Computed values

compound; symmetry; case; theory; result
CaMgPH; R-3m; under biaxial strain of +1% in the (11-20) plane; PBEsol; "energy relative to the unstrained cell 1.160 meV/atom; mean in-plane stress, positive in tension 1.012 GPa"
cubic pyrochlore Ca2Ta2O7; -; uniaxial [111] strain of -1.5%; PBEsol; "energy relative to the unstrained cell 2.463 meV/atom; uniaxial stress, positive in tension -4.100 GPa"
Na4H2O2BrCl; Pm; uniaxial [010] strain of -3%; PET-OMat-S (machine-learned potential); "energy relative to the unstrained cell 2.841 meV/atom; uniaxial stress, positive in tension -1.859 GPa"
rhombohedral GeTe; -; uniaxial [1-100] strain of -1%; r²SCAN; "energy relative to the unstrained cell 0.588 meV/atom; uniaxial stress, positive in tension -0.669 GPa"
orthorhombic KNbO3; -; [001]–[100] shear strain: +2.25%; PBEsol; "energy relative to the unstrained cell 1.568 meV/atom; shear stress 1.840 GPa"
intermetallic La6Cu3Ni; Amm2; uniaxial [010] strain of +0.5%; PBEsol; "energy relative to the unstrained cell 0.104 meV/atom; uniaxial stress, positive in tension 0.263 GPa"
In6NP4As; R3; under biaxial strain of -2% in the (0001) plane; SevenNet-l3i5+D3(BJ) (machine-learned potential); "energy relative to the unstrained cell 6.851 meV/atom; mean in-plane stress, positive in tension -2.349 GPa"
Pb5S2Se3; I4/mmm; +1.5% biaxial strain in the (001) plane; mBEEF; "energy relative to the unstrained cell 4.509 meV/atom; mean in-plane stress, positive in tension 1.746 GPa"
In4Al3P6Sb; Cm; [001]–[010] shear strain: +3%; PET-OMAD-S (machine-learned potential); "energy relative to the unstrained cell 2.588 meV/atom; shear stress 1.149 GPa"
PbTe; P63/mmc; +0.8% uniaxial strain along [11-20]; PBEsol; "energy relative to the unstrained cell 0.234 meV/atom; uniaxial stress, positive in tension 0.274 GPa"
pyrite-type GeN2; -; under biaxial strain of +1.5% in the (001) plane; r2SCAN-L; "energy relative to the unstrained cell 5.558 meV/atom; mean in-plane stress, positive in tension 7.689 GPa"
MgBi2O6; P42/mnm; +1% uniaxial strain along [001]; PBEsol; "energy relative to the unstrained cell 0.809 meV/atom; uniaxial stress, positive in tension 2.014 GPa"
magnesium cadmium zinc oxide Mg2CdZnO4; P-4m2; under biaxial strain of +3% in the (001) plane; SCAN; "energy relative to the unstrained cell 6.219 meV/atom; mean in-plane stress, positive in tension 2.110 GPa"
scandium lanthanum bismuth oxide Sc4La3BiO12; P1; +2% biaxial (001) strain at constant perpendicular cell length; PET-MAD-S 1.6 (machine-learned potential); "energy relative to the unstrained cell 9.480 meV/atom; mean in-plane stress, positive in tension 5.321 GPa"
B2 NiAl; -; [110]–[001] shear strain: +3%; CHGNet 0.3.0 (machine-learned potential); "energy relative to the unstrained cell 1.654 meV/atom; shear stress 1.626 GPa"
SnS; P3m1; -0.75% biaxial strain in the (0001) plane; r2SCAN+rVV10; "energy relative to the unstrained cell 0.692 meV/atom; mean in-plane stress, positive in tension -0.522 GPa"